Simulation summary

Compound & Symmetry & System & Method & Remark & Distance from the Al atom to its nearest neighbour, O (charge -1) [Å] & Displacement of the Al atom from the lattice site (charge -1) [Å] & Distance from the Al atom to its nearest neighbour, O (charge -3) [Å] & Displacement of the Al atom from the lattice site (charge -3) [Å] \\
\hline
α-TeO2 & P41212 & Al on Te's site & DD-RSH-CAM & this charge state isn't settled & 1.73 & 0.47 & 1.75 & 0.31 \\